{"formula": "clean (100) surface of silicon with p(2×2) ordering of buckled dimers", "case": "Ru atom (bonded to 9 C, and to Si of the surface) of intact adsorbed RuCp2, adsorption density 0.85 nm⁻²", "xc": "r2SCAN+rVV10", "remark": "partly dissociated, with a bond stretched by over 18%", "min. Ru-C bond distance [Å]": 2.13, "maximum bond distance r_max(Ru–C) [Å]": 2.26, "adsorbate–surface Ru–Si bond length [Å]": 2.40, "height h above the top non-H atom of the adsorbate-free slab [Å]": 2.2}
{"formula": "H3O⁺-assisted cleavage of the Si–O bond by H3PO4 in water for the Si(OH)3-OSi(OH)3 cluster model of SiO2", "case": "associative mechanism, not the lowest pathway located, 3 additional explicit waters, preformed etchant complex at 1 mol/L", "xc": "LC-ωPBE-D3(BJ)/SMD//B3LYP-D4", "remark": "this method missed its lab check", "Gibbs energy of activation at 25 °C taken as the largest increase from the reactants or any preceding minimum [kJ/mol]": 68.1}
{"formula": "reaction Rh(acac)(CO)2* → Rh(CH3C(O)CHC(CH2)O)(CO)2* + H* on Rh(111) precovered with 5.1 O per nm²", "case": "1.57 nm² cell, acac: acetylacetonate", "xc": "rev-vdW-DF2", "C-H bond length in the transition state (breaking bond) [Å]": 1.46, "rigid-slab imaginary frequency at the first-order saddle point, given as a positive number [cm^-1]": 742, "net Bader charge on the adsorbate in the activated complex [e]": -0.12, "ΔE_ZPE‡ for the forward reaction [eV]": -0.15}
{"formula": "amorphous InGaZnO4", "case": "O atom (bonded to 3 In and 1 Zn; 2.94 Å from the defect) at interstitial H (charge +1; as a hydroxyl; nearest metals Ga at 2.3 Å, Zn at 2.5 Å, Zn at 2.5 Å, In at 2.6 Å and Zn at 2.7 Å)", "xc": "LAK on r2SCAN geometries", "remark": "such values missed their lab check; a learned potential made the glass", "electric quadrupole coupling constant C_Q of the O-17 nucleus [MHz]": 3.03}
{"formula": "clean AlN(10-10) surface", "case": "surface N atom (bonded to 3 Al, and to Si of the adsorbate; 0.2 Å above the adsorbate-free surface's top heavy atom) beside reacted SiHMe3 (split into C2H7Si (on Al and N) and CH3 (on Al)), adsorption density 1.08 nm⁻²", "xc": "PBEsol ΔSCF on r2SCAN+rVV10 geometries", "remark": "its lab check passed, but had no case like this; other products may be lower", "N 1s BE (vs. E_vac of the adsorbate-free surface, one-point calibration to experiment) [eV]": 402.27, "N 1s binding energy shift relative to the substrate peak [eV]": 0.92}
{"formula": "OH-terminated amorphous Al2O3 (7.2 groups/nm²) bearing Ru(dmbd)(CO)2* formed from Ru(dmbd)(CO)3 by CO elimination", "case": "reaction Ru(dmbd)(CO)2* + H2 → Ru(dmbd)(CO)(H2)* + CO (with the co-reactant's H-H bond parted), 10 Pa gas pressure, 1.11 nm² cell", "xc": "transition-state theory on HSE06-D3(BJ)//r2SCAN+rVV10", "remark": "not checked against measurements; one patch of a glass that a learned potential made; the slab has a lower form; with estimated vibrations", "log10(net TOF / s⁻¹) at 150 °C, without competing reactions": -17.1, "log10(net TOF / s⁻¹) at 250 °C, without competing reactions": -13.3, "log10(net TOF / s⁻¹) at 350 °C, without competing reactions": -10.8, "log10(net TOF / s⁻¹) at 450 °C, without competing reactions": -8.9}
{"formula": "amorphous In-Ga-Zn oxide (In:Ga:Zn = 1:3:6)", "case": "Zn atom (bonded to 3 O; to 4 O without the defect; 2.45 Å from the defect) at an O vacancy (charge 0; the missing O was bonded to 1 In, 1 Ga and 1 Zn; nearest metals Ga at 1.7 Å, In at 1.8 Å, Zn at 2.5 Å, Zn at 3.3 Å and Zn at 3.5 Å)", "xc": "HSE06 on r2SCAN geometries", "remark": "such values missed their lab check; a learned potential made the glass", "⁶⁷Zn C_Q [MHz]": 45.9}
{"formula": "Sr-doped polar orthorhombic Hf0.5Zr0.5O2 (Pca2₁) with Sr on 3.12% of cation sites and charge-compensating vacancies on 1.56% of O sites", "case": "(111)-oriented film, ε = -3% (biaxial), one Zr16Hf15SrO63 special quasirandom structure, monodomain, x1 along the long cell axis, x3 along P referenced to fluorite", "xc": "DFT (PBEsol)", "remark": "not checked against measurements", "e33 [C m⁻²]": -2.50, "e31 [C m⁻²]": -1.07, "e32 [C m⁻²]": -2.16, "e15 [C m⁻²]": -0.12, "e24 [C m⁻²]": 0.76}
{"formula": "rock-salt AlN co-doped with 8.33 at.% Ca and 8.33 at.% Ti (cation basis)", "case": "zero stress, one Al40Ca4Ti4N48 special quasirandom structure (SQS)", "xc": "r2SCAN+rVV10", "ECN of Al": 5.8, "average first-shell bond length of Al [Å]": 2.041, "ECN of Ti": 5.8, "average first-shell bond length of Ti [Å]": 2.056, "ECN of Ca": 6.0, "average first-shell bond length of Ca [Å]": 2.230}
{"formula": "isolated neutral Al–Re atom pair", "case": "lowest state identified, atoms colliding head-on, vs. initial relative kinetic energy", "xc": "scalar-relativistic Hartree-Fock", "remark": "not checked against measurements", "r_min(E = 300 eV) [Å]": 0.789, "r_min(E = 1000 eV) [Å]": 0.555, "r_min(E = 3000 eV) [Å]": 0.3861}
{"formula": "AlMo3", "sg": "No. 223", "case": "free-standing 0.68 nm thick (100) film, 5-atomic-layer film, mixed Al–Mo termination at each surface", "xc": "PBEsol on rescaled r2SCAN geometries", "remark": "functionals differ widely on its moments", "N(E_F) [states/(eV atom)]": 0.745}
{"formula": "amorphous In-Ga-Zn oxide (In:Ga:Zn = 10:1:1)", "case": "O atom (bonded to 4 In; to 3 In without the defect; 2.85 Å from the defect) at an O vacancy holding two H (charge 0; as two H on metals; the missing O was bonded to 3 In and 1 Zn; nearest metals In at 2.1 Å, In at 2.2 Å, Zn at 2.3 Å, In at 3.1 Å and In at 3.2 Å)", "xc": "LAK on r2SCAN geometries", "remark": "such values missed their lab check; a learned potential made the glass; the sign means little, as η is near 1", "electric quadrupole coupling constant C_Q of the O-17 nucleus [MHz]": 1.85}
{"formula": "Sn5Ba", "sg": "No. 191", "case": "geometry optimized at the r²SCAN level", "xc": "r2SCAN + spin-orbit coupling + Boltzmann transport with a constant relaxation time", "remark": "the same calculation in r2SCAN missed its lab check on Hall coefficients for a constant mean free path; so anisotropic that a polycrystal's value can lie far from the mean", "ordinary low-field Hall coefficient R_H for B ∥ a at 295 K (negative for electrons) [×10⁻¹⁰ m³/C]": 2.83, "ordinary part of the weak-field Hall coefficient at 295 K for H//c (R_H < 0 if electron-like) [×10⁻¹⁰ m³/C]": -0.757, "direction-averaged initial slope dρ_H/dB of the ordinary Hall resistivity at 295 K (negative if electron-like) [×10⁻¹⁰ m³/C]": 1.64}
{"formula": "H-occupied O vacancy in amorphous In-Zn oxide with In:Zn = 2:1", "case": "averaged over 3 sites, each with 4 In neighbours", "xc": "HSE06 hybrid DFT", "remark": "a learned potential made the glass; not checked against measurements", "reaction energy per H for filling the vacancy from H2 gas (negative = favorable), charge state 0 when empty and +1 when filled, Fermi level at the CBM [eV]": -0.72}
{"formula": "TiSi", "sg": "Pnma", "case": "Ni on Ti's site", "xc": "PBEsol + defect scattering theory", "remark": "not checked against measurements; only the initial slope, as a whole at.% may add far less", "Tr(Δρ_0)/(3c) (c → 0) [μΩ cm per at.%]": 151}
{"formula": "elementary step Ti(CH2)Cl3* + * → TiCl3* + CH2* on Si-terminated TiSi2(111) in the C54 phase", "xc": "optB88-vdW//rev-vdW-DF2", "remark": "this method puts whole depositions too far uphill", "reaction energy for separately adsorbed reactants and products [eV]": -0.09}
{"formula": "amorphous SiO2 with 4.1 OH per nm²", "case": "loss peak (mostly the O-H stretch of OH bonded to Si; the lower in wavenumber of 2 such) in the infrared difference spectrum (after less before, reacting groups only, field normal to the surface, 20 cm-1 line width) of the step O-H* + SiPh(OMe)3 → O-SiPh(OMe)2* + MeOH, 1.5 nm² cell", "xc": "r2SCAN+rVV10", "remark": "such values missed their lab check in r2SCAN+rVV10; one small patch, and a learned potential made the glass; the product may have lower forms", "harmonic normal-mode frequency [cm^-1]": 3832}
{"formula": "indium zinc oxide (amorphous, 1 In per 3 Zn)", "case": "Zn atom (bonded to 5 O; 3.05 Å from the defect) at interstitial H (charge +1; as a hydroxyl; nearest metals Zn at 2.2 Å, Zn at 2.3 Å, In at 2.7 Å, In at 2.8 Å and Zn at 2.9 Å)", "xc": "LAK on r2SCAN geometries", "remark": "such values missed their lab check; a learned potential made the glass; the sign means little, as η is near 1", "⁶⁷Zn C_Q [MHz]": 28.3}
{"formula": "fivefold-coordinated site on GaF3(01-12)", "case": "reaction Ga* + 3 F* + Hacac(g) → Ga vacancy + GaF2(acac)(g) + HF(g) at a top Ga atom (originally bonded to 5 F), 2.01 nm^2 surface supercell", "xc": "r2SCAN+rVV10", "remark": "this method missed its lab check on which materials etch", "total reaction energy per atom removed [eV]": 3.66}
{"formula": "amorphous In-Ga-Zn oxide (In:Ga:Zn = 5:1:3)", "case": "In atom (bonded to 6 O; 2.80 Å from the defect) at interstitial H (charge -1; as a hydroxyl; nearest metals Zn at 2.7 Å, In at 2.8 Å, In at 2.8 Å, In at 2.8 Å and Zn at 2.9 Å)", "xc": "r2SCAN meta-GGA", "remark": "such values missed their lab check, which had only other elements; a learned potential made the glass; it may ionize in a larger cell; metals trap two of the electrons, and in HSE06 such forms are almost never as stable as charge +1; includes a lasting rearrangement of the glass", "C_Q(¹¹⁵In) [MHz]": -300, "EFG asymmetry parameter η": 0.63}
{"formula": "β-Si3N4(0001) with 6.0 NH2 and 6.0 NH per nm²", "case": "N atom (in C6H23HfN6Ti; bonded to 2 C and Ti; one of 3 alike) of the adsorbed product of the step Hf-N-H* + Ti(NMe2)4 → Hf-N-Ti(NMe2)3* + HNMe2 (earlier: HfCl4 binds at N-H and loses Cl as HCl, then NH3 replaces the grafted group's Cl with NH2, releasing HCl (three times)), coverage 0.67 per nm²", "xc": "PBEsol ΔSCF on r2SCAN+rVV10 geometries", "remark": "not checked against measurements; the product may have lower forms", "N 1s BE shift (ref. N bonded to 2 C and Ti in TDMAT gas) [eV]": -1.83}
{"formula": "aqueous conversion of [VO(H2O2)(O2)(H2O)3]⁺ (distorted pentagonal bipyramidal, singlet, ligand bound by 2 O and 1 OH, protonated at O and coordinated O) to [V(O2)2(H2O)3]⁺ (pentagonal bipyramidal, singlet, ligand bound by 4 O)", "case": "balanced by liquid water; ligand, in any protonation state: peroxide", "xc": "PBE0-D3(BJ)/SMD//B3LYP-D4 with no outer waters", "remark": "not checked against measurements", "standard Gibbs energy difference (products − reactants) at 25 °C [kJ/mol]": 2.9}
{"formula": "amorphous TiO2 surface with an OH density of 4.1 nm⁻²", "case": "inhibitor layer of aniline (bound by aniline + OH* → C6H6N* + H2O), simulation cell cross-section 1.46 nm²", "xc": "rev-vdW-DF2//r2SCAN+rVV10", "remark": "r2SCAN+rVV10 missed its lab check on layers' densities and losses; one patch of a glass that a learned potential made", "ΔE per molecule added, θ = 0 → 0.7 nm⁻² [eV]": 0.08, "ΔE per molecule added, θ = 0.7 → 1.4 nm⁻² [eV]": 0.36, "ΔE per molecule added, θ = 1.4 → 2 nm⁻² [eV]": 0.36}
{"formula": "Ge(110) covered with hydrogen except at the reacting site", "case": "band of the Ge-H stretch of GeH bonded to two Ge (one mode per cell) at the reacting site after the step GeH3* → GeH* + H2(g) (at two bonded surface atoms (Ge-GeH3 and Ge-H)), supercell cross-section 1.4 nm²", "xc": "r2SCAN+rVV10", "remark": "not checked against measurements; this method's intensities are noisy on Si and Ge, and weak ones by twofold or more; the product may have lower forms", "IR band intensity per simulation cell (electric field along the surface normal) [km/mol]": 7.7}
{"formula": "atokite (SnPd3)", "case": "geometry optimized at the r²SCAN level", "xc": "HSE06 + Boltzmann transport with a constant mean free path", "remark": "the same calculation in r2SCAN missed its lab check", "ordinary Hall coefficient R_0 in the weak-field limit at 295 K (negative for electron-like carriers) [×10⁻¹⁰ m³/C]": 31.5}
{"formula": "zinc-blende InP", "sg": "F-43m", "case": "vacancy of In next to interstitial H, charge -2, C3v symmetry, local vibrational mode: the 2nd highest of 3, a bend or wag of H across its bond to P, 2-fold degenerate", "xc": "r2SCAN meta-GGA", "change in harmonic wavenumber upon deuteration at the defect's H site [cm^-1]": -154.9, "harmonic H/D frequency ratio with the defect's H replaced by D": 1.354}
{"formula": "the gas-phase reaction Mg(acac)2 → Mg(acac) + acac", "case": "acac: acetylacetonato", "xc": "PBE0-D3(BJ)", "Mg-O bond distance to the departing ligand in the reactant complex [Å]": 1.942, "total WMBO to the leaving ligand": 0.32, "net Bader charge on the leaving group in the reactant [e]": -0.88, "D_e (frozen fragment geometries) [kJ/mol]": 575}
{"formula": "Cu(111) slab with an adatom", "case": "reaction Cu* + HCl(g) + PEt3(g) → CuCl(PEt3)(g) + 0.5 H2(g) at the added Cu atom (originally bonded to 3 Cu), 1.37 nm^2 surface supercell", "xc": "rev-vdW-DF2//r2SCAN+rVV10", "remark": "not checked against measurements", "total reaction energy per atom removed [eV]": -1.22}
{"formula": "second transition state in the aqueous cleavage of the Si-O bond of Si(OH)2F-OH by HF2⁻", "case": "3 further explicit waters, etchant at 1 mol/L, associative path; at this point: 2 H transfers", "xc": "B3LYP-D4/C-PCM", "length of the Si–O bond to the leaving group [Å]": 1.714, "magnitude of the imaginary vibrational frequency [cm^-1]": 430}
{"formula": "SF4⁻ formation by electron attachment to gas-phase SF4Cl with loss of a neutral chlorine atom", "xc": "PBE0-D3(BJ)//ωB97X-D3(BJ)", "remark": "not checked against measurements", "thermochemical onset at 0 K [eV]": -1.25}
{"formula": "H at the Σ11 (332)[1-10] symmetric tilt grain boundary in bcc Mo", "case": "1.07 solute atoms per nm²", "xc": "DFT (PBEsol)", "remark": "the same calculation in r2SCAN missed its lab check", "energy change on moving the solute from its most stable bulk Mo site to the most stable segregation site (negative if bound) [eV]": -0.85}
{"formula": "single N-for-O substitution in an amorphous oxide with cation composition In:Ga:Zn = 2:3:1", "case": "on a fourfold O site with Ga (1.87, 2.04 Å) and In (2.26, 2.41 Å) neighbors in the pristine host, Fermi energy at the conduction band edge, with respect to ½N2 and ½O2", "xc": "HISS", "remark": "a learned potential made the glass; not checked against measurements, and a related check on crystals missed; one site in one model; may include the glass's own relaxation", "E^f (q = +1) [eV]": 6.66, "E^f (q = -1) [eV]": 3.22}